DFT results

Formula  System  Method  Strain at the best simple match to MgO(001) [%]  Strain at the best match to MgO(001) that keeps its symmetry [%]  Strain at the best simple match to MgO(001) that keeps its symmetry [%]  Smallest cell that fits MgO(001) within 2% [Å²]
T2-W5SiB2  substrate: MgO(001)  r²SCAN  1.8  1.8  1.8  35